Calculated properties

clean (-111)-oriented monoclinic HfO<sub>2</sub> surface, surface Hf atom (bonded to 6 O and H; 0.8 Å below the adsorbate-free surface's top heavy atom; one of 2 alike) beside reacted trisilylamine (split into SiH3 (on O) and H6NSi2 (on Hf)), coverage 0.76 per nm² by r²SCAN ΔSCF on r²SCAN+rVV10 geometries (remark: its lab check passed, but had no case like this; other products may be lower; less sure for a transition metal in a compound) -> Hf 4f7/2 binding energy shift relative to the substrate peak -0.15 eV, initial-state Hf 4f7/2 chemical shift referenced to the substrate signal -0.25 eV, final-state relaxation term in BE(Hf 4f7/2) − BE(substrate Hf 4f7/2) 0.10 eV